Computed values

Compound & System & Method & Remark & Result \\
\hline
O3≡Si• dangling bond near the SiO$_{2}$/Si(001) interface & 3.1 Å deep in a-SiO$_{2}$, measured from interface 1 & HSE06 & one site in one model; this method missed its lab check & (+1/0) charge transition level above the Si VBM 0.26 eV; E$_{c}$ − E(+1/0), Si 0.87 eV; thermodynamic charge-state transition energy (+1/0) measured from the valence band top of amorphous SiO$_{2}$ 3.91 eV; CTL (+1/0) depth below the a-SiO$_{2}$ CBM 3.56 eV \\
interstitial H near the interfaces of the HfO$_{2}$/SiO$_{2}$ stack on Si(110) & 2.3 Å into the amorphous HfO2 from interface 3, the second interface of SiO2 with HfO2, bonded to 1 O at charge +1, bonded to 3 Hf at charge -1 & TASK & one site in one model; its depth differs with its charge; the same calculation in HSE06 missed its lab check & (+1/-1) charge transition level above the Si VBM 1.00 eV \\
H_i in the interfacial region of Si$_{3}$N$_{4}$ on Si(001) & 0.3 Å deep in the Si from interface 2, bonds to 1 N at charge +1 vs. 1 Si at charge -1 & HISS & one site in one model; a metastable level in HSE06; the H stays a proton, with its electrons on the stack's own atoms; the same calculation in HSE06 missed its lab check & (+1/0) charge transition level above the Si VBM 0.96 eV; (0/-1) charge transition level above the Si VBM 0.56 eV \\